Simulation summary

Q: What does r2SCAN give for ilmenite-type KSbO3?
A: The calculated band gap is 3.11 eV.

Q: What does r2SCAN give for MgPb2TeO6 [Fm-3m] (+1% biaxial strain in the (001) plane)?
A: The lowest optical phonon at the zone centre (negative if imaginary) is -105.0 cm⁻¹.

Task: estimate the PET-OMAD-S (machine-learned potential) result for IrSi2 [#225] (-1.2% uniaxial strain along [001]).
Answer: lowest optical phonon at the zone centre (negative if imaginary) 262.1 cm⁻¹

Q: What does SevenNet-l3i5 (machine-learned potential) give for Bi4AgCo [#14]?
A: The volume is 25.8 Å³/atom.

Task: estimate the PET-OMAD-S (machine-learned potential) result for VPt2Si3 [Pmc21].
Answer: energy of formation -0.68 eV/atom

Q: What does PBE give for Ga3In3P4Sb2 [#8] (remark: doubtful: it includes the strain energy of another functional's geometry)?
A: The energy of formation is -0.20 eV/atom.

Q: What does PBEsol give for MgSrLi8B4O12 [#10]?
A: The mean electron mass is 0.58 m_e.

Q: What does PBEsol give for Zr2Rh4AlPb [R-3m]?
A: The energy of formation is -0.74 eV/atom.

Q: What does MACE-MPA-0 (machine-learned potential) give for MgPb2Se2Te [Imm2] (-1.5% biaxial strain in the (010) plane)?
A: The energy relative to the unstrained cell is 4.945 meV/atom and the mean in-plane stress, positive in tension is -1.895 GPa.

Task: estimate the MACE-MPA-0 (machine-learned potential) result for Co3Rh [#65] (+1.5% shear strain between [001] and [010]).
Answer: energy relative to the unstrained cell 1.173 meV/atom and shear stress 2.085 GPa

Task: estimate the MACE-MPA-0 (machine-learned potential) result for TiV2RuO6 [R3].
Answer: lowest optical phonon at the zone centre (negative if imaginary) 160.8 cm⁻¹

Q: What does PET-OMat-S (machine-learned potential) give for AuHf2 [#139] (+4.5% biaxial strain in the (001) plane, other dimensions held)?
A: The energy relative to the unstrained cell is 65.31 meV/atom and the mean in-plane stress, positive in tension is 10.37 GPa.

Q: What does LDA give for NiLaSi [#109] (-2% biaxial strain in the (001) plane)?
A: The volume is 18.8 Å³/atom.

Q: What does PBE+D3(BJ) give for Mo2S2SeTe [#156] (+2% uniaxial strain along [0001])?
A: The lattice constant a is 3.258 Å, the lattice constant c is 12.89 Å, the density is 6.484 g/cm³, the mean distance to the nearest neighbour is 2.502 Å, the shortest distance from Mo to its first shell of neighbours is 2.427 Å and the longest distance from Mo to its first shell of neighbours is 2.700 Å.

Task: estimate the PBE result for Nb3TaCB3 [#160].
Answer: density 8.745 g/cm³, mean distance to the nearest neighbour 2.281 Å, lattice constant a 3.228 Å, lattice constant c 31.83 Å and mean distance from the B site to its 6 nearest neighbours 2.295 Å

Task: estimate the PBE result for ZrSiC2 [#115] (remark: without LO-TO splitting).
Answer: top optical phonon 711 cm-1

Q: What does PBE give for LaCd2SbO6 [#148]?
A: The hole mass (harmonic mean over directions) is 1.991 m_e.

Q: What does PBEsol give for AlInSc2N4 [#47] (+1.5% biaxial strain in the (001) plane, other dimensions held)?
A: The hole mass (harmonic mean over directions) is 0.309 m_e, the energy relative to the unstrained cell is 7.328 meV/atom and the mean in-plane stress, positive in tension is 7.315 GPa.

Q: What does PBE give for In4GaSb5 [Cm] (-1.2% biaxial strain in the (001) plane) (remark: doubtful)?
A: The energy relative to the unstrained cell is 2.143 meV/atom.

Q: What does MACE-MPA-0 (machine-learned potential) give for HgPb2S3 [#156] (remark: without LO-TO splitting)?
A: The top optical phonon is 243 cm-1.

Task: estimate the r2SCAN result for PbAl2ZrO6 [R32].
Answer: volume 10.5 Å³/atom

Q: What does PBE give for Al4AsP3 [#215]?
A: The elastic constant C44 is 59.52 GPa, the Poisson's ratio (Hill average) is 0.253, the Vickers hardness (empirical estimate) is 6.986 GPa, the longitudinal speed of sound in a polycrystal is 7.255 km/s, the transverse speed of sound in a polycrystal is 4.174 km/s and the elastic Debye temperature is 495.9 K.

Task: estimate the MACE-MPA-0 (machine-learned potential) result for Hf2PbBaO6 [#123].
Answer: lowest optical phonon at the zone centre (negative if imaginary) -78.51 cm⁻¹

Task: estimate the PET-OMAD-S+D3(BJ) (machine-learned potential) result for Al4As3Sb [#160] (+3.6% biaxial strain in the (10-10) plane).
Answer: energy relative to the unstrained cell 22.73 meV/atom and mean in-plane stress, positive in tension 4.177 GPa